Computed values

Calculations on a single Pt adatom on the Al(111) surface with transition-state theory on RPBE with r²SCAN+rVV10's prefactor (remark: the same calculation in r2SCAN+rVV10 missed its lab check on barriers; the prefactor is assumed, and may be tenfold off) yield a rate per path of the adatom exchange mechanism with a surface-layer atom at 25 °C of 38000 s⁻¹, a rate per path of the adatom exchange mechanism with a surface-layer atom at 100 °C of 1.4e+06 s⁻¹, a rate per path of the adatom exchange mechanism with a surface-layer atom at 250 °C of 8.7e+07 s⁻¹ and a rate per path of the adatom exchange mechanism with a surface-layer atom at 400 °C of 8.6e+08 s⁻¹.
Calculations on the gas-phase dissociation PdCp(NH2)⁻ (rearranged) → Pd(NH2) + Cp⁻ with ωB97M-V//ωB97X-D3(BJ) (remark: not checked against measurements) yield a ΔE of dissociation at 0 K of 1.97 eV.
Calculations on IrCl₃ + CH₃OH → Ir(CH₃O)Cl₂ + HCl (gas-phase protonolysis) with PBE0-D3(BJ)//ωB97X-D3(BJ) (remark: the same calculation in ωB97M-V missed its lab check on transition metals' reaction enthalpies; a ground state's spin is unsure; strong spin-orbit coupling is left out) yield a reaction enthalpy ΔHr (298 K) of 27.1 kJ mol⁻¹.
Calculations on the N_O–V_In center in cubic diindium trioxide (charge +2, C1 symmetry, local vibrational mode: the highest of 3 found about its light atoms) with r2SCAN (remark: the defect has a further local mode, which wasn't calculated) yield a fraction of the mode's kinetic energy localized on the defect's N atom of 0.50, a fractional contribution to the kinetic energy of the mode from one oxygen atom located 1.25 Å from the defect nitrogen of 0.35, a fractional contribution to the kinetic energy of the mode from one oxygen atom located 1.27 Å from the defect nitrogen of 0.15 and a tilt of the defect N atom's oscillation direction away from ⟨111⟩ of 12 deg.
With r2SCAN, we obtain for c-Ge (Fd-3m) at a substitutional P doping level of 6.8×10²⁰ cm⁻³ (atomic fraction 1.56%) (periodic charge-neutral doping, pristine r2SCAN lattice constants, SOC not included, using the L-valley conduction band edge) (remark: not checked against measurements) an energy separation of the Γ valley from the lowest conduction band minimum in the undoped crystal of -0.062 eV, a Δ(EΓ − Ec) of the Γ conduction valley on doping of -0.019 eV, a CBM-referenced energy of the pristine host's conduction valley at 0.81 of the Γ→X path of 0.346 eV and a doping-induced shift of the conduction band valley at 0.81 of the way from Γ to X relative to the band edge of 0.007 eV.
With ωB97X-D3(BJ), we obtain for the gas-phase abstraction reaction of H atoms with TiBr₄ to give TiBr₃ and HBr a partial atomic charge (Hirshfeld) on Ti in product 1 of 0.40 e, a H-Br bond length in the second product (bond formed by the reaction) of 1.42 angstrom and a MBO(H–Br) for the new bond in the second product of 0.99.
Calculations on the gas-phase reaction CH3CH(CH3)NCHCHO → CH3C(CH3)NCHCHO + H with a collision-limit estimate on ωB97M-V//PBE0-D3(BJ) with Lindemann falloff (remark: not checked against measurements) yield an upper bound on the rate constant as log10(k/s⁻¹), 300 °C, 100 Pa N₂ of -12.0.
Calculations on the oxidative attack of HO₂⁻ on the Si–Si bond of the Si(SiH₃)₂(OH)–SiH₃ cluster model of Si in water (1 further explicit water, etchant at 1 mol/L, multistep oxidation) with ωB97M-V/SMD//B3LYP-D4 (remark: this method missed its lab check; with so few waters the separated reactants lie too high, so the etchant seems too reactive) yield a maximum Gibbs energy rise from the reactants or any minimum to a later transition state at 25 °C of 23.8 kJ mol⁻¹ and a common logarithm of the transition-state theory (TST) rate per bond per second in 1 molar etchant at 25 °C of 8.6.
Calculations on subsurface F_i in NiSi₂(111) (Si termination) (2.0 F/nm², most stable site at depth ≤ 2.58 Å) with rev-vdW-DF2 yield a vertical position of F above the clean surface's outermost atoms of -2.03 angstrom, a r(F–nearest Si) of 1.86 angstrom and a net charge on fluorine (Bader partitioning) of -0.95 e.
Calculations on interstitial Cr in anatase TiO2 in I41/amd with DD-RSH-CAM (remark: this charge state isn't settled) yield a closest chromium–oxygen distance, charge state +5 of 1.61 angstrom, a closest chromium–oxygen distance, charge state +4 of 1.73 angstrom, a closest chromium–oxygen distance, charge state +3 of 1.90 angstrom and a closest chromium–oxygen distance, charge state +2 of 1.95 angstrom.
With PBE0-D3(BJ)//ωB97X-D3(BJ), we obtain for gaseous Ni(MeCp) (name: (methylcyclopentadienyl)nickel) (remark: a ground state's spin is unsure) an adiabatic ionization energy (AIE) of 6.54 eV.
With r²SCAN+rVV10, we obtain for CH₂ adsorbed on the hydroxylated monoclinic ZrO₂ (1̄11) surface (4.5 bridging OH/nm²) (0.75 intact molecules per nm²) (remark: not checked against measurements) an adsorption energy, defined as E(adsorbate/surface) − E(surface) − E(free adsorbate) of -2.52 eV.
Calculations on the reaction Ni(iPr-dad)2* → Ni(iPr-dad)* + iPr-dad* on Ni/Si-terminated NiSi(111) (iPr-dad: 1,4-diisopropyl-1,4-diazabutadiene) with harmonic transition-state theory on r²SCAN+rVV10//rev-vdW-DF2 (remark: the same calculation in rev-vdW-DF2 missed its lab check on barriers; the surface itself rearranges; the path may rise further; only an estimate, as no saddle converged) yield a log10(k_rev/s⁻¹) at 300 °C, per site at unit coverages of -32.7.
With HISS, we obtain for oxygen vacancy (V_O) in amorphous indium gallium oxide with In:Ga = 2:1 (sample-averaged value) (remark: a learned potential made the glass; not checked against measurements) a macroscopic migration barrier, highest saddle on the easiest long-range path minus deepest-site energy, q = +2 of 1.56 eV.
Calculations on an O atom (bonded to 3 In at 2.05 to 2.14 Å) in amorphous 3:1:1 indium-gallium-zinc oxide (quenched sample no. 3, free of defects) with HSE06 on r²SCAN geometries (remark: such values missed their lab check; a learned potential made the glass) yield a ¹⁷O quadrupolar coupling constant C_Q of 5.07 MHz.
With scalar-relativistic r²SCAN, we obtain for a single gas-phase pair of neutral B and Ag atoms (positive sign corresponds to δ+ on Ag, lowest electronic state obtained) a permanent dipole moment (PDM) at R = 1.5 Å of 0.48 D, a permanent dipole moment (PDM) at R = 1.6 Å of 0.78 D and a permanent dipole moment (PDM) at R = 1.8 Å of 1.19 D.